DFT results

| crystal | case | theory | remark | result |
|---|---|---|---|---|
| t-phase Hf₀.₅Zr₀.₅O₂ (P42/nmc) with 12.5% Ga (cation-site basis) and 3.12% compensating O vacancies (O-site basis) | no applied stress, one SQS realization with cell contents Hf₁₄Zr₁₄Ga₄O₆₂ | DFT (PBEsol) | the same calculation in r2SCAN+rVV10 missed its lab check; the tetragonal cell is distorted, and is tetragonal only on average | mean static dielectric constant at fixed strain 30.4; smallest principal static relative permittivity, strain-clamped 24.9; ε2^S (static, ε1^S ≤ ε2^S ≤ ε3^S, principal values) 30.6; highest principal static k value at fixed strain 35.5 |
| a-InGaZnO₄ model prepared by cooling at 270 K/ps | Zn atom (neighbours O at 2.06, 2.08, 2.26 and 2.31 Å; H at 1.67 Å; nearest metal Zn at 3.14 Å; 1.67 Å from the defect) at an O vacancy holding two H (charge 0; as two H on metals; the missing O was bonded to 2 In and 2 Zn; nearest metals Zn at 1.8 Å, Zn at 2.0 Å, In at 2.2 Å, Ga at 3.4 Å and Ga at 3.5 Å) | r2SCAN meta-GGA | such values missed their lab check; a learned potential made the glass; includes a lasting rearrangement of the glass | C_Q(⁶⁷Zn) -18.7 MHz; ηQ 0.39 |
| GaN(0001) with 75% of the surface Ga atoms terminated by OH and 25% by H₂O, after adsorption of 5.7 HCl/nm² | 1.05 nm² surface cell | r2SCAN+rVV10 | a rebuilt layer, which a real surface needn't reach; the polar slab has an unscreened field; the starting surface has a lower form | pre-modification mean Bader charge of surface Ga that becomes bonded to 1 added Cl 1.74 e; Q_Bader (mean, after modification) of surface Ga bonded to 1 added Cl 1.69 e; average backbond length to N before the modification for surface Ga bound to 1 of the added Cl (intact backbonds only) 1.947 Å; avg. Ga-N back bond length, modified surface, intact bonds, surface Ga with 1 added Cl 1.940 Å |
| dissociation step *Al(CH₃)₃ → *Al(CH₃)₂ + *CH₃ on F/Mo(110) with 7.1 F atoms per nm² already on the surface | surface cell area 1.12 nm² | r2SCAN+rVV10//rev-vdW-DF2 | the same calculation in rev-vdW-DF2 missed its lab check on clean surfaces' barriers; the layer rearranges into a higher form than its reference, and a lower one may exist; no saddle, as the path falls straight to the products | forward barrier on the proposed reaction coordinate, measured from the adsorbed reactant 0.01 eV; maximum energy along the proposed reaction path, relative to the gas-phase reactant -2.01 eV |
| gaseous AsMe2(NCO) | name: (isocyanato)dimethylarsine | ωB97M-V//ωB97X-D3(BJ) | - | cation relaxation energy (E_relaxed − E_neutral geometry) -0.55 eV |
| freestanding (001)-oriented ZrO₂ thin film 6 cation layers thick, cut from the ferroelectric orthorhombic Pca2_1 phase | polar c axis, +3% in-plane biaxial strain, 1 OH⁻ on the P+ face and 1 H⁺ on the P− face per 28 Å² | LDA on r2SCAN+rVV10 geometries | not checked against measurements | excess energy of the equally strained parent bulk over the zero-strain bulk monoclinic polymorph (P21/c) 167.6 meV per cation |
| solid Ti(C11H20N3)(iPr-guan)(NMe2)2 (C11H20N3 has SMILES CC(C)(C)n1ccn(C(C)(C)C)c1=[N-]) | P212121 molecular crystal, primitive cell of 4 formula units | r2SCAN-D4//rev-vdW-DF2 | the same calculation in rev-vdW-DF2 missed its lab check on differences between like compounds | vibrationless sublimation energy Δ_subE at 0 K 127.9 kJ mol⁻¹; sublimation enthalpy at 298 K from the static energy with a −2RT correction 122.9 kJ mol⁻¹; dispersion component (D4) of the static energy of sublimation 94.3 kJ mol⁻¹ |
| a-Ta₂O₅ (4.7 OH/nm²) | H2 adsorbed on a full inhibitor layer of butanethiol (bound by BuSH + OH* → C4H9S* + H2O; 3.1 per nm²), 1.27 nm² supercell | r2SCAN+rVV10 | one patch of a glass that a learned potential made; the slab has a lower form | shortest distance from the molecule's H to the surface's O 2.48 Å; net QTAIM (Bader) charge of the adsorbed species 0.00 e |
| SiH₃(ads) on Ti₅Si₃(0001), mixed Si–Ti termination | surface cell area 1.44 nm² | optB88-vdW//rev-vdW-DF2 | not checked against measurements; the program warned about an electronic state | average formation energy per adsorbate at a coverage of 0.7 nm⁻², relative to gas-phase SiH₄ and H₂ -1.99 eV |
| non-crystalline Ga₂O₃ | Ga atom (bonded to 5 O at 1.88 to 1.99 Å), pristine structure from quench run 4 | r2SCAN meta-GGA | such values missed their lab check; a learned potential made the glass | quadrupole interaction constant C_Q of the ⁷¹Ga nucleus 14.8 MHz; ηQ 0.20 |
| silicon (100) surface, 2×1 dimer reconstruction, with one hydrogen atom on each dimer atom | reaction Si-H* + Ru(cymene)(chd) → Si-Ru(cymene)(chd·H)* (Ru(cymene)(chd) = (1,3-cyclohexadiene)(p-cymene)ruthenium), 1.18 nm² periodic slab, gas held at 10 Pa | transition-state theory on r2SCAN+rVV10 | this method missed its lab check on sticking probabilities; a lower path may exist; crowded by its periodic images; the path runs on past a lower product; the product can fall back, so it assumes a further step that takes 1 s; the saddle covers only part of the step; with estimated vibrations | log10 of net reaction events per site per second at 150 °C, disregarding competing reactions -10.5; log10 of net reaction events per site per second at 250 °C, disregarding competing reactions -8.8; log10 of net reaction events per site per second at 350 °C, disregarding competing reactions -8.7; log10 of net reaction events per site per second at 450 °C, disregarding competing reactions -9.4 |
| c-indium(III) oxide | magnesium dopant on an indium site (Mg_In), charge 0, spin 1/2, on the In site with 6 O at a mean 2.19 Å, about C2 symmetry, nucleus: In with 6 O at 2.17 to 2.23 Å, 4.74 Å from the atom with the most spin, mean of 2 alike | PBEsol on HSE06 geometries | a lower, rearranged state exists | e²Qq/h of ¹¹⁵In 150 MHz; ∫(ρ↑ − ρ↓) dV over the atom's Voronoi cell 0.000 electrons |
| Cl segregant at the Ti-terminated Ir(111)/TiN(111) coincidence interface | one solute per 1.02 nm² of interface, lattice-matched at 16:13 surface cells with a 13.9° twist, mismatch strain of 0.8% and 0.8% taken up by TiN | DFT (PBEsol) | not checked against measurements; an idealized interface, with no sites tried inside the TiN | segregation energy at the most stable site, relative to a substitutional site in bulk Ir (negative = favorable segregation) -1.62 eV |
| adlayer of Cp on Si-terminated hexagonal MoSi2(10-11) | surface cell area 1.78 nm² | r2SCAN+rVV10//rev-vdW-DF2 | not checked against measurements | average formation energy per adsorbate at a coverage of 0.6 nm⁻², relative to gas-phase CH₄ and H₂ 5.97 eV; average formation energy per adsorbate at a coverage of 1.7 nm⁻², relative to gas-phase CH₄ and H₂ 6.14 eV |
| gaseous GaCl3(NH3) | name: amminetrichlorogallium | ωB97X-D3(BJ) | - | Hirshfeld charge on Ga 0.41 e; per-atom Cl Hirshfeld charge -0.25 e; Hirshfeld fragment charge of the coordinated ammonia molecule 0.34 e |
| Mg atom inserted into amorphous Ti₄₂Si₈N₅₀ | relaxed from the largest voids, site-averaged | r2SCAN meta-GGA | not checked against measurements; a learned potential made the glass | heat of solution relative to bulk Mg -0.55 eV |
| interstitial-type H defect near the boundary of non-crystalline SiO₂ on non-crystalline InGaZnO₄ | 5.7 Å deep in the amorphous SiO₂ measured from interface #1, number of bonds: 1 to O for charge +1 e, 1 to Si for charge -1 e | TASK | one site in one model; one charge is only metastable; its depth differs with its charge; the same calculation in HSE06 missed its lab check | (+1/0) charge transition level above the VBM of amorphous InGaZnO₄ 3.70 eV |
| interstitial H in amorphous Ga-Zn oxide (Ga:Zn = 2:1) | mean over samples, Fermi level at the conduction band minimum, against ½H2 | HISS | a learned potential made the glass; the activation energy is too high, to judge by measurements | E_form,min + E_mig (long-range), charge +1 1.43 eV |
| single Rh adatom at a B-type step on Rh(111) with Ru in every other edge site | - | DFT (PBEsol) | the same calculation in r2SCAN+rVV10 missed its lab check on metal adatoms; the added element's arrangement is assumed | adatom binding energy at the foot of the step, relative to the free atom (negative if bound) -6.175 eV |
| pristine Ag(111) | ordered monolayer of the thiol C11H24S (R-SH → RS* + ½ H2, R = undecyl), surface density 4.63 molecules per nm², 1 in each cell | r2SCAN+rVV10 on rev-vdW-DF2 geometries | not checked against measurements | bare-substrate work function 4.53 eV |
| 2H-WS2 (P63/mmc) with V on 12.5% of the W sites (2.3×10²¹ cm⁻³) | bulk layered crystal, periodic array of neutral dopants, at the undoped r2SCAN+rVV10 lattice, no spin-orbit coupling | HSE06 on r2SCAN+rVV10 geometries | not checked against measurements | dopant-induced VB edge shift (host-core reference) 0.370 eV; VBM spectral weight 78 %; projection of the VBM state onto V 20 %; valence band edge spin splitting (minority minus majority) 0.783 eV; conduction-band shift ΔEc relative to the undoped crystal, aligned at the host cores 0.105 eV; spectral weight retained by the conduction band edge 95 % |
| bare TiN(100) | reaction [C2H3O2]* + Ru(dmbd)(CO)3 → [C2H3O2]Ru(dmbd)(CO)2* + CO (Ru(dmbd)(CO)3 = tricarbonyl(2,3-dimethylbutadiene)ruthenium) at a full inhibitor layer of acetic acid (bound by AcOH → C2H3O2* + ½ H2; 5.6 per nm²), less one molecule per cell,, 1.78 nm² cell, gas at 10 Pa | transition-state theory on r2SCAN+rVV10 | not checked against measurements; a spectator ligand has slipped on or left its metal; an upper limit; assumes that the by-product leaves freely; no saddle was found; the final products' energy is unknown; the products lie above the transition state; with estimated vibrations | log10 of net reaction events per site per second at 150 °C, disregarding competing reactions -23.1; log10 of net reaction events per site per second at 250 °C, disregarding competing reactions -19.2; log10 of net reaction events per site per second at 350 °C, disregarding competing reactions -16.6 |
| the reaction Al(CH3CH(CH2)CH3)3F* → Al(CH3CH(CH2)CH3)2F* + CH3CH(CH2)CH3* on Al-terminated γ-TiAl(110) | - | RPBE//rev-vdW-DF2 | - | activation barrier relative to the adsorbed reactant 0.61 eV |
| substitutional F on the Si site 0.6 Å below the Ni-terminated δ-Ni₂Si(100) surface | lattice parameters b < a < c, F moves off the lattice site on relaxation | rev-vdW-DF2 | this method missed its lab check on pure metals | ΔE_seg (this site minus the equivalent site at 3.5 Å depth) -2.07 eV |